Relaxed structures from a DFT study of gaseous PdCl2(tmeda); name: dichloro(tetramethylethylenediamine)palladium

They can include metastable forms and fragments. An ion may have rearranged or come apart. Learned potentials proposed many of the starting structures.

The neutral form of PdCl2(tmeda) (6 C, 2 Cl, 16 H, 2 N and 1 Pd atoms, singlet), relaxed in ωB97X-D3(BJ):
27
pbc="F F F"
Pd 0.196 1.281 0.851
Cl 1.846 2.027 2.218
Cl -1.053 3.14 1.214
C 2.403 -0.232 -0.34
N 1.231 -0.522 0.51
C 1.686 -1.171 1.757
C 0.26 -1.405 -0.178
C -0.568 -0.616 -1.171
N -1.23 0.529 -0.505
C -1.637 1.519 -1.523
C -2.421 0.105 0.258
H 2.956 -1.163 -0.563
H 3.048 0.473 0.198
H 2.085 0.238 -1.279
H 2.395 -0.506 2.262
H 0.825 -1.326 2.42
H 2.16 -2.142 1.526
H -0.389 -1.843 0.592
H 0.783 -2.238 -0.68
H -1.316 -1.267 -1.658
H 0.077 -0.209 -1.961
H -0.745 1.889 -2.046
H -2.116 2.366 -1.02
H -2.329 1.054 -2.247
H -2.142 -0.643 1.012
H -3.181 -0.323 -0.421
H -2.825 0.983 0.776

The cation of PdCl2(tmeda) (6 C, 2 Cl, 16 H, 2 N and 1 Pd atoms, charge +1, doublet), relaxed in ωB97X-D3(BJ):
27
pbc="F F F"
Pd -0.331 1.299 0.594
Cl 0.423 3.112 1.793
Cl -1.96 2.883 0.957
C 2.254 0.7 -0.542
N 1.325 0.102 0.45
C 2.018 -0.025 1.757
C 0.837 -1.234 0.002
C -0.26 -1.051 -1.024
N -1.312 -0.149 -0.472
C -2.107 0.438 -1.578
C -2.218 -0.878 0.452
H 3.152 0.068 -0.642
H 2.546 1.701 -0.2
H 1.762 0.793 -1.518
H 2.398 0.957 2.062
H 1.312 -0.387 2.515
H 2.859 -0.731 1.666
H 0.457 -1.761 0.887
H 1.672 -1.827 -0.405
H -0.703 -2.018 -1.315
H 0.134 -0.581 -1.935
H -1.455 1.045 -2.219
H -2.894 1.077 -1.16
H -2.568 -0.367 -2.175
H -1.645 -1.328 1.272
H -2.755 -1.669 -0.097
H -2.941 -0.17 0.876

The anion of PdCl2(tmeda) (6 C, 2 Cl, 16 H, 2 N and 1 Pd atoms, charge -1, doublet), relaxed in ωB97X-D3(BJ):
27
pbc="F F F"
Pd 0.22 1.46 0.979
Cl 2.287 2.129 2.18
Cl -1.484 3.212 1.403
C 2.414 -0.289 -0.327
N 1.257 -0.587 0.513
C 1.69 -1.194 1.769
C 0.257 -1.406 -0.165
C -0.561 -0.61 -1.177
N -1.269 0.511 -0.565
C -1.637 1.522 -1.552
C -2.447 0.094 0.192
H 2.974 -1.215 -0.587
H 3.063 0.409 0.22
H 2.096 0.208 -1.253
H 2.362 -0.491 2.279
H 0.816 -1.356 2.417
H 2.203 -2.166 1.597
H -0.414 -1.817 0.603
H 0.727 -2.274 -0.678
H -1.265 -1.296 -1.699
H 0.11 -0.2 -1.946
H -0.732 1.872 -2.071
H -2.073 2.38 -1.022
H -2.357 1.121 -2.299
H -2.166 -0.634 0.965
H -3.215 -0.362 -0.473
H -2.857 0.978 0.699

The neutral form of PdCl(tmeda) (6 C, 1 Cl, 16 H, 2 N and 1 Pd atoms, doublet), relaxed in ωB97X-D3(BJ):
26
pbc="F F F"
Pd 0.587 1.598 0.447
Cl -0.101 3.459 1.624
C 2.761 -0.402 -0.277
N 1.365 -0.123 -0.645
C 1.279 0.124 -2.092
C 0.5 -1.25 -0.238
C -0.977 -0.871 -0.238
N -1.233 0.273 0.643
C -2.429 1.024 0.253
C -1.315 -0.108 2.057
H 2.833 -0.542 0.81
H 3.139 -1.309 -0.788
H 3.388 0.454 -0.56
H 1.918 0.979 -2.35
H 1.608 -0.762 -2.67
H 0.249 0.377 -2.375
H 0.805 -1.545 0.776
H 0.665 -2.124 -0.898
H -1.291 -0.593 -1.253
H -1.582 -1.752 0.054
H -2.335 1.349 -0.793
H -2.498 1.923 0.88
H -3.347 0.414 0.365
H -1.378 0.806 2.663
H -2.2 -0.748 2.248
H -0.409 -0.651 2.359

The cation of PdCl(tmeda) (6 C, 1 Cl, 16 H, 2 N and 1 Pd atoms, charge +1, singlet), relaxed in ωB97X-D3(BJ):
26
pbc="F F F"
Pd 0.514 1.46 0.362
Cl -0.175 3.258 1.467
C 2.701 -0.381 -0.208
N 1.305 -0.161 -0.649
C 1.278 0.106 -2.106
C 0.442 -1.316 -0.283
C -1 -0.857 -0.254
N -1.138 0.337 0.636
C -2.378 1.083 0.28
C -1.197 -0.06 2.071
H 2.725 -0.541 0.879
H 3.136 -1.257 -0.716
H 3.302 0.505 -0.457
H 1.873 1.004 -2.321
H 1.705 -0.747 -2.659
H 0.249 0.279 -2.445
H 0.758 -1.668 0.708
H 0.581 -2.148 -0.993
H -1.336 -0.561 -1.256
H -1.672 -1.656 0.099
H -2.295 1.461 -0.746
H -2.499 1.926 0.967
H -3.237 0.397 0.359
H -1.249 0.847 2.684
H -2.092 -0.681 2.235
H -0.3 -0.627 2.345

The anion of PdCl(tmeda) (6 C, 1 Cl, 16 H, 2 N and 1 Pd atoms, charge -1, singlet), relaxed in ωB97X-D3(BJ):
26
pbc="F F F"
Pd -1.747 -1.392 -1.304
Cl -3.196 -1.214 -3.11
C 1 -1.67 -0.186
N -0.349 -1.484 0.367
C -0.684 -2.645 1.196
C -0.422 -0.259 1.188
C -0.616 1.016 0.377
N 0.539 1.422 -0.418
C 0.148 2.037 -1.674
C 1.48 2.222 0.329
H 1.263 -0.8 -0.795
H 1.75 -1.788 0.632
H 1.003 -2.569 -0.816
H -0.632 -3.552 0.579
H 0.017 -2.747 2.057
H -1.713 -2.548 1.567
H 0.468 -0.196 1.854
H -1.307 -0.359 1.834
H -1.453 0.798 -0.309
H -0.929 1.835 1.066
H -0.511 1.345 -2.221
H 1.044 2.232 -2.287
H -0.387 3.004 -1.531
H 2.381 2.415 -0.277
H 1.058 3.208 0.641
H 1.795 1.689 1.241
